Computed values

Calculations on an individual Zr atom on the (111) surface of Au with transition-state theory on RPBE with r2SCAN+rVV10's prefactor (remark: the same calculation in r2SCAN+rVV10 missed its lab check on barriers; the adatom is metastable, as it's lower once it enters or rearranges the surface; the prefactor is assumed, and may be tenfold off) yield a Γex per path for adatom exchange with a surface atom at 25 °C of 1.9e+11 s⁻¹.
Calculations on a Ga atom (bonded to 4 O; 3.08 Å from the defect) at an O vacancy (charge 0; the missing O was bonded to 2 Ga and 1 Zn; nearest metals Ga at 1.2 Å, Ga at 1.6 Å, Zn at 2.5 Å, Ga at 3.1 Å and Ga at 3.3 Å) in amorphous Ga-Zn mixed oxide with a molar Ga-to-Zn ratio of 5:1 with r2SCAN (remark: not checked against measurements; a learned potential made the glass; with the core hole its sign may differ) yield an initial-state gallium 1s core-electron binding energy minus its mean value in the film without defects of -0.12 eV and a Ga 1s binding energy shift in the initial-state approximation, relative to the same atom without the defect of -0.15 eV.
With LAK with a full core hole on r2SCAN geometries, we obtain for an O atom (neighbours Zn at 1.92 Å (which has 4 O), Zn at 1.97 Å (4 O), Zn at 2.13 Å (4 O), In at 2.17 Å (6 O)) in a-InGaZnO4 (low density, 5.24 g/cc) (sample 5, generated by quenching, no defect introduced, smeared by 1 eV, energy axis anchored to the peak position measured for ZnO) (remark: not checked against measurements; a learned potential made the glass) an O K-edge absorption cross section at the 1st of 2 peaks of 1.14 Mb and an O K-edge XAS intensity at the top of peak 2 of 2 (as a cross section) of 0.47 Mb.
With HSE06, we obtain for In on Si's site near the interface of amorphous SiO2 on amorphous InGaZnO4 (2.1 Å into the amorphous SiO2 from interface 1, at a site bonded to 4 O) (remark: one site in one model; its depth differs with its charge) a net magnetic moment (spin only) in charge state +1 of 0.00 μ_B, a shortest bond distance from the In atom, to a neighbouring O, charge state +1 of 1.943 Å and an IAO-based partial atomic charge on In at total charge +1 of 1.23 e.
Calculations on an S atom (in SH; bonded to H, and to 3 La of the surface) of reacted H2S (split into SH (on La) and H (on O)) on pristine (0001) facet of hexagonal-phase La2O3 (adsorption density 0.83 nm⁻²) with PBEsol ΔSCF on r2SCAN+rVV10 geometries (remark: not checked against measurements; other products may be lower; a little less sure, as it converged slowly) yield a S 2p3/2 binding energy shift relative to S bonded to 2 H in gas-phase H2S of -4.07 eV.
With HSE06 on r2SCAN geometries, we obtain for an O atom (bonded to 3 Zn; 3.68 Å from the defect) at interstitial H (charge +1; as a hydroxyl; nearest metals Zn at 2.3 Å, Zn at 2.4 Å, Ga at 2.5 Å, Zn at 2.8 Å and Zn at 3.0 Å) in amorphous Ga-Zn mixed oxide with a molar Ga-to-Zn ratio of 1:2 (remark: such values missed their lab check; a learned potential made the glass) a ¹⁷O C_Q of 5.18 MHz.
Calculations on interstitial Os (Os_i) diffusion in ZrSi2 in Cmcm, #63 (cell edges c, a, b in order of increasing length) with optB86b-vdW on r2SCAN geometries (remark: not checked against measurements) yield a diffusion barrier along [100] of 3.65 eV, an in-plane (010) migration barrier, upper bound of 3.69 eV, an upper bound on the 3D migration barrier of 5.92 eV and a dissolution energy of Os at the rate-limiting saddle point (reference: bulk osmium) of 3.61 eV.
With r2SCAN, we obtain for a Zn atom (bonded to 4 O; to 5 O without the defect; 2.68 Å from the defect) at interstitial H (charge -1; as H on metal; nearest metals Zn at 1.6 Å, Zn at 1.8 Å, Zn at 2.7 Å, Zn at 3.0 Å and Ga at 3.1 Å) in amorphous oxide with a metal composition of In:Ga:Zn = 1:1:4 (remark: such values missed their lab check; a learned potential made the glass; usually not the lowest form at this charge) a C_Q(⁶⁷Zn) of -22.8 MHz and a ηQ of 0.34.
Calculations on the RuF5 + Al(CH3)3 reaction RuF5(g) + 4/3 Al(CH3)3(g) → RuAl(s) + 1/3 AlF3(g) + 4 CH3F(g) with CCSD(T) with measured sublimation enthalpies and rev-vdW-DF2's formation energy of the solid yield a reaction enthalpy at 298 K of -6.39 eV.
With PBEsol on HSE06 geometries, we obtain for Os replacing Hf in monoclinic HfO2 in P21/c, #14 (charge +2, spin 1, about C1 symmetry, nucleus: O with 1 Os at 2.09 Å, 3 Hf at 2.22 to 2.30 Å and 2 O at 2.38 to 2.39 Å, 2.09 Å from the atom with the most spin) a ¹⁷O isotropic hyperfine coupling constant of 0.33 MHz, a ¹⁷O anisotropic HFCC A_aniso (A∥ = A_iso + 2A_aniso) of 2.31 MHz, an e²qQ/h for ¹⁷O of -5.81 MHz and a spin density integrated over the atom's Voronoi cell of 0.019 electrons.
With HSE06 on r2SCAN geometries, we obtain for As_Ga at the Ga core of the Lomer edge dislocation in GaP in F-43m, #216 (Burgers vector 1/2⟨110⟩, line along ⟨110⟩, glide plane (001), core structure: 5/7 ring, one defect per 15.4 Å of line) (remark: the same calculation in r2SCAN missed its lab check in Si; includes the potential of a charged line, which depends on the cell; the crystal between the cell's cores is strongly sheared) a segregation energy from the bulk (charge state +1) to the dislocation core (charge state +2), Fermi level at mid-gap, sign chosen so that positive means attraction of 2.21 eV and a binding energy to the dislocation in charge state +2 (positive = attractive) of 2.53 eV.
Calculations on the etch step (*O)3SiCl + HCl(g) + H2O(g) → (*O)2SiCl2 + *OH + H2O(g) (HCl breaking the Si-O back bond, with H2O as the proton's relay) on (101)-oriented SiO2 in the alpha-cristobalite phase with 4.9 surface Cl atoms per nm² (simulation box with 1.63 nm² in-plane area) with HSE06-D3(BJ)//r2SCAN+rVV10 with a CCSD(T) cluster correction (remark: not checked against measurements; a better way to the gas may need less) yield an E_des of the gaseous product of 0.37 eV.
With harmonic transition-state theory on RPBE//rev-vdW-DF2, we obtain for the SiH4* → SiH3* + H* step on Si-terminated CoSi2(111) at a 1,4-diisopropyl-1,4-diazabutadiene (iPr-dad) precoverage of 0.7 nm⁻² (1.49 nm² cell, iPr-dad: 1,4-diisopropyl-1,4-diazabutadiene) (remark: DFT didn't follow the whole path) a log10 of the reverse reaction rate per site in s⁻¹ at unit coverages and 300 °C of 2.6 and a log10 of the reactive uptake coefficient at 300 °C, excluding site blocking by the layer of -6.7.
Calculations on an O atom (bonded to 3 Hf at 2.04 to 2.13 Å; 2.7 Å from the defect's centre; 1.7 Å into the amorphous HfO2 from the interface) at an O vacancy with added H (charge +3; 2.7 Å into the amorphous HfO2 from the interface) in a stack of all-amorphous HfO2-on-InGaZnO4 stack with r2SCAN ΔSCF on HSE06 geometries (remark: atoms' shifts narrowly missed their lab check; one small model of the interface; includes a wider rearrangement of the stack; atoms move off their sites; the passivant doesn't stay bonded at the defect) yield an O 1s binding energy shift relative to the average inside the defect-free amorphous HfO2 of 0.87 eV.
Calculations on an N vacancy with added H and F near the interface of Si3N4 on the polar faces of GaN (1.2 Å into amorphous Si3N4 from interface 1 (Ga face, (0001), of GaN)) with HSE06 (remark: one site in one model; not checked against measurements) yield a fixed-charge (q = +3) binding energy relative to free H and F atoms, positive if bound of 9.04 eV, a fixed-charge (q = +1) binding energy relative to free H and F atoms, positive if bound of 7.88 eV, a fixed-charge (q = 0) binding energy relative to free H and F atoms, positive if bound of 6.17 eV, a fixed-charge (q = -1) binding energy relative to free H and F atoms, positive if bound of 6.19 eV, a binding energy (positive if bound) relative to a free H atom and a free F atom (Fermi level at the VBM of GaN) of 9.04 eV and a binding energy (positive if bound) relative to a free H atom and a free F atom (Fermi level at mid-gap of GaN) of 7.88 eV.
Calculations on the dissociation of adsorbed SiH2I2 into adsorbed SiH2I and I on the F-covered, Si-terminated NbSi2(10-12) surface (16.3 F nm⁻²) (slab area 1.53 × 10⁻¹⁴ cm² per cell) with harmonic transition-state theory on optB88-vdW//rev-vdW-DF2 (remark: the same calculation in rev-vdW-DF2 missed its lab check on clean surfaces' barriers; the surface itself rearranges; the layer rearranges into a higher form than its reference, and a lower one may exist; an adsorbed state may be short-lived; the layer has a lower arrangement that the search missed; may include a further rebuilding of the surface; only an estimate, as no saddle converged) yield a log10 of the reverse reaction rate per site in s⁻¹ at unit coverages and 300 °C of 0.3.
With RPBE, we obtain for Si segregated to the Σ3(110) twist grain boundary of bcc W (1 solute atom per 0.85 nm²) (remark: the same calculation in r2SCAN missed its lab check) a solute binding energy at the most stable site relative to a substitutional site in bulk W, negative if bound of -0.31 eV.
Calculations on the etch step (*Si)SiF3 + F(g) → *Si• + SiF4(g) (F• breaking the last Si-Si back bond; once the site has reacted with 2 F2) on Si0.5Ge0.5(100)-(2×1), with one F on each dimer atom (initial bond lengths of one Si at the site: Si–F 1.56, 1.58 and 1.59 Å, Si–Si 2.34 Å, 1.22 nm² surface cell) with RPBE//r2SCAN+rVV10 (remark: not checked against measurements; one random arrangement of the alloy) yield a reaction energy at infinite separation of both reactants and products of -4.94 eV.
With r2SCAN, we obtain for anatase-phase TiO2 (space group I41/amd) with 0.781% of the O atoms replaced by H (4.6×10²⁰ cm⁻³) (host at its undoped r2SCAN lattice constants, with an ordered array of neutral impurities) (remark: the same calculation in HSE06 missed its lab check) a change in the electron optical mass on including SOC (rigid bands of the undoped host filled with as many electrons) of 0.0 %.
With PBEsol on rescaled r2SCAN geometries, we obtain for a suspended (111)-oriented film, 1.04 nm in thickness, of AuAl2 in Fm-3m, #225 (9-atomic-layer slab, both surfaces Al-terminated, unrelaxed spacing of 0.87 Å to the subsurface Au layer, T = 300 K, transport along [1-21]) (remark: not checked against measurements) a Sharvin conductance per unit width with EF shifted by -0.2 eV of 10.1 G₀/nm, a Sharvin conductance per unit width with EF shifted by -0.1 eV of 9.24 G₀/nm, a Sharvin conductance per unit width with EF shifted by +0.1 eV of 9.19 G₀/nm and a Sharvin conductance per unit width with EF shifted by +0.2 eV of 7.81 G₀/nm.
Calculations on Be solute in IrSi in Pnma, #62 (rich limits from the elemental reference phases or the onset of spontaneous vacancy formation, neglecting secondary compound phases) with RPBE on r2SCAN geometries (remark: the same calculation in r2SCAN missed its lab check) yield an activation energy for Si-vacancy-mediated diffusion at equilibrium under Ir-rich conditions, referenced to the most stable site of 2.54 eV and an equilibrium Ea for Si-vacancy-assisted diffusion from the ground-state site, Si-rich of 5.38 eV.
Calculations on the reaction SiH4* → SiH3* + H* on Si-terminated MnP-type RhSi(011) (axes b < a < c) precovered with 4.4 PF3 per nm² (slab area 1.58 × 10⁻¹⁴ cm² per cell) with harmonic transition-state theory on r2SCAN+rVV10//rev-vdW-DF2 (remark: the same calculation in rev-vdW-DF2 missed its lab check on clean surfaces' barriers; any barrier to entering the layer is left out; no saddle was found on the path) yield a log10 of the reactive uptake coefficient at 300 °C, excluding site blocking by the layer of -0.1.
With PBE0-D3(BJ)/SMD//B3LYP-D4, we obtain for the aqueous cleavage of the Si-N bond of Si(CH3)2(NH2)-NHSiH3 (a cluster model of SiCN) by two HF (3 further explicit waters, etchant at 1 mol/L, its parts already together, associative path) (remark: this method missed its lab check) a product-complex free energy at 25 °C, referenced to the free reactants of -68.4 kJ mol⁻¹.
Calculations on a Cl atom (bonded to Al; accepting 2 H bonds from N) of intact adsorbed AlMe2Cl on AlN(10-10) slab with each top Al terminated by a single NH2 and each top N by a single H (adsorption density 1.08 nm⁻²) with r2SCAN on r2SCAN+rVV10 geometries yield an initial-state Bader charge of Cl (no core hole) of -0.83 e, a QTAIM charge of Cl in the presence of the core hole, including the hole's charge of -0.03 e and a number of electrons gained by the adsorbate on core-hole formation from Bader analysis, which overestimates the charge transfer of 0.12.
With PBE0-D3(BJ)/SMD//B3LYP-D4, we obtain for the aqueous cleavage of the Si-O bond of Si(OH)2-O in the ring Si(OH)2O(SiH2O) (a cluster model of strained SiO2) by HF2⁻ with NH4⁺ (associative reaction path, 1 M etchant as a preformed complex, 3 added explicit waters) (remark: this method missed its lab check) a ΔG(separated reactants → reactant complex) at 25 °C of 7.1 kJ mol⁻¹, a ΔG_TS1 referenced to the separate reactants (Si–F bond making and H transfer, T = 25 °C) of 27.3 kJ mol⁻¹, a free energy ΔG of the reaction intermediate referenced to infinitely separated reactants (adduct, 25 °C) of -26.4 kJ mol⁻¹, a ΔG(TS2, Si–O cleavage + H transfer) vs. separated reactants at 25 °C of -23.6 kJ mol⁻¹ and a product-complex free energy at 25 °C, referenced to the free reactants of -101.3 kJ mol⁻¹.
With HSE06 on r2SCAN geometries, we obtain for an O atom (bonded to 2 In and 1 Ga; 2.87 Å from the defect) at interstitial H (charge -1; as H on metal; nearest metals In at 1.8 Å, In at 2.8 Å, Zn at 2.9 Å, Ga at 3.2 Å and In at 3.2 Å) in amorphous oxide with a metal composition of In:Ga:Zn = 10:1:1 (remark: such values missed their lab check; a learned potential made the glass; usually not the lowest form at this charge; includes a lasting rearrangement of the glass) a ¹⁷O C_Q of 6.00 MHz.
With DD-RSH-CAM, we obtain for the Cr interstitial in Si2CN4 in Aea2, #41 (remark: a lower state may be missing; less sure for a partly filled d or f shell; the carriers may be the host's own; a charge may not be stable; this method missed its lab check) a (2-/4-) CTL above the VBM of 6.75 eV and a (2-/4-) CTL below the CBM of 0.71 eV.
Calculations on GaN (space group P63mc) with 1.39% Bi occupancy of the N sites (6.1×10²⁰ Bi atoms per cm³) (without spin-orbit coupling, periodic arrangement of neutral dopant atoms, undoped bulk r2SCAN cell dimensions) with TASK on r2SCAN geometries (remark: not checked against measurements) yield a valence band edge shift due to doping (lowest split component) of -0.080 eV, a spectral weight in the lowest-energy level arising from valence band edge splitting of 82 %, a shift caused by doping in the second lowest of the levels split from the top of the valence band of 1.018 eV and a spectral weight carried by the second-lowest component of the split valence band maximum of 10 %.
With PBEsol (partly with r2SCAN force constants) + T-matrix and Boltzmann transport, we obtain for B replacing In in bixbyite In2O3 in Ia-3, #206 (In site with C2 symmetry, +2 charge state, B off-center, free-carrier scattering neglected, defect concentration 1×10²⁰ cm⁻³) (remark: the same calculation in r2SCAN missed its lab check on dopants that give free carriers; the defect's scattering is probably a little low) a ⟨τph-def⁻¹⟩ at 0.5 THz of 0.16 ns⁻¹, a ⟨τph-def⁻¹⟩ at 1 THz of 2.8 ns⁻¹, a ⟨τph-def⁻¹⟩ at 1.5 THz of 17 ns⁻¹, a ⟨τph-def⁻¹⟩ at 2 THz of 65 ns⁻¹, a ⟨τph-def⁻¹⟩ at 3 THz of 120 ns⁻¹ and a ⟨τph-def⁻¹⟩ at 4 THz of 120 ns⁻¹.
Calculations on the reaction HfCl3* + F* + SiCl4(g) → HfCl4* + SiFCl3(g) at a top Hf atom (originally bonded to 6 F; already out on the surface, 6.3 Å from its lattice site) on fluorinated monoclinic HfO2(-111), with 18.3 F per nm² (in a rebuilt form of the surface, 1.31 nm² cell) with RPBE//r2SCAN+rVV10 (remark: not checked against measurements; a state may be metastable; includes a rearrangement of the surface; the surface has many rebuilt forms, and lower ones may exist; the surface is metastable, as it has a lower form) yield a ΔE_uptake of the ligand of 0.92 eV.
Calculations on an O atom (bonded to 1 In, 1 Ga and 2 Zn; 3.12 Å from the defect) at interstitial H (charge +1; as a hydroxyl; nearest metals Ga at 2.2 Å, Zn at 2.4 Å, Zn at 2.6 Å, Ga at 2.9 Å and In at 2.9 Å) in amorphous oxide with a metal composition of In:Ga:Zn = 2:1:3 with HSE06 on r2SCAN geometries (remark: such values missed their lab check; a learned potential made the glass; the sign means little, as η is near 1) yield a ¹⁷O C_Q of 1.46 MHz.
Calculations on the bound B–vacancy pair, with the vacancy on the W site, in WC in P-6m2, #187 with RPBE on rescaled r2SCAN geometries (remark: not checked against measurements) yield a base-10 logarithm of the number of vacancies per host atom needed to bind half of the boron atoms at 100 °C of -25.0, a base-10 logarithm of the number of vacancies per host atom needed to bind half of the boron atoms at 400 °C of -14.5 and a base-10 logarithm of the number of vacancies per host atom needed to bind half of the boron atoms at 800 °C of -9.6.